Simulation summary

Formula	System	Functional	Remark	Increase in I$_{IR}$ per cell, reported as one line of the same peak amplitude [km/mol]
Si(100)-(2×1), with one OH and one H on each dimer, and every OH on the same side of the row	gain peak (mostly the umbrella of CH3 bonded to Si) in the infrared difference spectrum (after less before, reacting groups only, field normal to the surface, 20 cm-1 line width) of the step O-H* + SiMe3(NMe2) → O-SiMe3* + HNMe2, 1.2 nm² cell	r2SCAN+rVV10	not checked against measurements; this method's intensities are noisy on Si and Ge, and weak ones by twofold or more; the product may have lower forms	15